Crystal & System & Method & Remark & Result \\
\hline
pristine Ru(0001) & reaction C3H7O* + H2 → iPrOH + H* at a full inhibitor layer of isopropanol (bound by iPrOH → C3H7O* + ½ H2; 3.8 per nm²), 1.57 nm² of surface per supercell & optB88-vdW//r²SCAN+rVV10 & r2SCAN+rVV10 missed its lab check on layers' densities and losses; a lower path may exist; the adsorbed molecule has a nearly broken bond & activation energy E$_a$ referenced to the adsorbed state 0.53 eV \\
clean TiN(100) & reaction C8H10N* + H2 → PhNMe2 + H* at a full inhibitor layer of N,N-dimethylaniline (bound by PhNMe2 → C8H10N* + ½ H2; 2.2 per nm²), 1.78 nm² of surface per supercell & rev-vdW-DF2//r²SCAN+rVV10 & r2SCAN+rVV10 missed its lab check on layers' densities and losses & activation energy E$_a$ referenced to the adsorbed state 0.71 eV; TS energy relative to separated reactants 0.63 eV; ΔE$_r$ for forming the adsorbed products from the non-interacting reactants -0.21 eV; ΔE$_{rxn}$ (separated reactants → separated products) 1.13 eV; E$_{des}$ of the gaseous product 1.34 eV \\
α-cristobalite SiO2(101) with 4.9 single silanols per nm² & reaction Ru(tmm)(CO)3 → Ru(tmm)(CO)2* + CO (Ru(tmm)(CO)3 = tricarbonyl(trimethylenemethane)ruthenium), 1.63 nm² cell & optB88-vdW//r²SCAN+rVV10 & r2SCAN+rVV10 missed its lab check on barriers; a lower path may exist & activation energy E$_a$ referenced to the adsorbed state 1.61 eV; TS energy relative to separated reactants 0.90 eV \\
a-HfO$_2$ (6.7 OH nm⁻²) bearing Ru(chd)(CO)$_2$* from Ru(chd)(CO)$_3$ → Ru(chd)(CO)$_2$* + CO & reaction Ru(chd)(CO)2* + H2 → RuH(CO)2(chd·H)* (and then RuC8H10O2 leaves to the gas), 1.19 nm² of surface per supercell & optB88-vdW//r²SCAN+rVV10 & not checked against measurements; a higher saddle may lie on the way; a lower path may exist; one patch of a glass that a learned potential made & activation energy E$_a$ referenced to the adsorbed state 0.73 eV; TS energy relative to separated reactants 0.61 eV \\
amorphous Si$_3$N$_4$ film surface with NH$_2$ and NH site densities of 4.3 and 4.3 nm⁻², respectively & reaction N-H* + Hf(NMe2)4 → N-Hf(NMe2)3* + HNMe2 (Hf(NMe2)4 = tetrakis(dimethylamido)hafnium) at a full inhibitor layer of pinacolborane (bound by HBpin + H* → BC6H12O2* + H2; 1.7 per nm²), less one molecule per cell,, 1.16 nm² of surface per supercell & optB88-vdW//r²SCAN+rVV10 & not checked against measurements; crowded by its periodic images; its edge-sharing tetrahedra may be unusually reactive; one patch of a glass that a learned potential made; the slab has a lower form & activation energy E$_a$ referenced to the adsorbed state 0.23 eV \\